First-principles data

According to r2SCAN meta-GGA, tetragonal Ca₂LaGeN (P4/mmm) has a V/N of 23.1 Å3/atom. At the r2SCAN meta-GGA level, trigonal Hf₆Ge₂N (P3̄1m) shows a V/N of 19.6 Å3/atom. According to r2SCAN meta-GGA, hexagonal Fe₂MnPt intermetallic (P6̄m2) has a V/N of 13.7 Å3/atom. At the MACE-MPA-0 (machine-learned potential) level, RhSbS (P213) shows a V/N of 18.9 Å3/atom. According to SevenNet-l3i5 (machine-learned potential), HfGe (Pnma) has a V/N of 18.4 Å3/atom. At the r2SCAN meta-GGA level, orthorhombic ScCoC₂ (scandium cobalt carbide) (Amm2) shows a V/N of 10.4 Å3/atom. At the PET-OMat-S (machine-learned potential) level, quaternary Heusler MnFeCoGa (F4̄3m) (superlattice with 1/1 periodicity) shows a V/N of 11.5 Å3/atom. At the mBEEF level, hexagonal MoRuSi (molybdenum ruthenium silicide) (P6̄m2) shows a V/N of 13.6 Å3/atom.